Crystal  Symmetry  Theory  Result  lab value
hexagonal scandium(III) nitride  P-6m2, #187  GGA-PBEsol  ρ 4.260 g cm⁻³; mean NN distance 2.263 Å; a-axis length 3.078 Å; c-axis length 2.802 Å; minimum Sc–neighbor distance d_min 2.263 Å  ScN (phase not stated): density = 4.21 g/cm³ (theoretical density, cubic)
fcc titanium  -  GGA-PBEsol  ρ 4.772 g cm⁻³; mean NN distance 2.867 Å; a-axis length 4.054 Å; minimum Ti–neighbor distance d_min 2.867 Å  Ti (P63/mmc): density = 4.5 g/cm³ (wire); Ti (fcc, Fm-3m): a = 4.116 Å (film, nanostructure, nanocrystalline, ECR plasma sputtered on NaCl, X-ray and electron diffraction)
Pt2CoCu9  P4/mmm  GGA-PBEsol  ρ 11.75 g cm⁻³; mean NN distance 2.542 Å; a-axis length 3.656 Å; c-axis length 10.79 Å; mean bond length between the Co site and its 12 nearest neighbours 2.527 Å  -
tetragonal ordered NiGa0.25Al0.75  P4/mmm, #123  GGA-PBEsol  ρ 6.800 g cm⁻³; mean NN distance 2.480 Å; a-axis length 5.713 Å; c-axis length 2.884 Å; mean bond length between the Ga site and its 8 nearest neighbours 2.484 Å  -